Simulation summary

According to HSE06, a Si dangling bond (backed by three Si, a centre of the Pb family) near the interface of nitrided SiO2/Si(110) (1.0 Å deep in Si, measured from interface 2) (remark: one site in one model; this method failed its lab check) has an optical (vertical) transition level ε_opt(+1→0) above the valence band edge of Si of 0.33 eV, a relaxation energy after the vertical transition from charge +1 to 0 of 0.26 eV, an optical (vertical) transition level ε_opt(0→+1) above the valence band edge of Si of -0.09 eV, a relaxation energy after the vertical transition from charge 0 to +1 of 0.17 eV and a ΔQ (+1/0) of 2.3 amu^½ Å. At the HSE06 level, an O vacancy near the interface of HfO2/SiO2 on Si(001) (1.3 Å into the amorphous SiO2 from interface 4, the lower (001) face of Si against SiO2, at a site bonded to 2 Si) (remark: one site in one model; a metastable level; this method missed its lab check) shows an optical (vertical) transition level ε_opt(+2→+1) above the valence band edge of Si of 0.65 eV, a relaxation energy after the vertical transition from charge +2 to +1 of 0.45 eV and a ΔQ (+2/+1) of 3.3 amu^½ Å. At the HSE06 level, H_i in the interfacial region of HfO2 on Si(001) (7.9 Å into the Si from interface 2, the lower (001) face of Si against HfO2, bonded to 2 Si at charge +1, bonded to 1 Si at charge -1) (remark: one site in one model; a metastable level; its depth differs with its charge; this method missed its lab check; includes rebonding) shows an optical (vertical) transition level ε_opt(0→+1) above the valence band edge of Si of 0.76 eV, a relaxation energy after the vertical transition from charge 0 to +1 of 0.14 eV and a ΔQ (+1/0) of 7.6 amu^½ Å. According to HSE06, interstitial H near the interface of ZrO2/SiO2 on Si(001) (6.5 Å into the Si from interface 1, the upper (001) face of Si against SiO2, bonded to 2 Si at charge +1, bonded to 1 Si at charge -1) (remark: one site in one model; a metastable level; its depth differs with its charge; this method missed its lab check; includes rebonding) has an optical (vertical) transition level ε_opt(+1→0) above the valence band edge of Si of 1.13 eV, a relaxation energy after the vertical transition from charge +1 to 0 of 0.22 eV, an optical (vertical) transition level ε_opt(0→+1) above the valence band edge of Si of 0.81 eV, a relaxation energy after the vertical transition from charge 0 to +1 of 0.10 eV and a ΔQ (+1/0) of 5.4 amu^½ Å.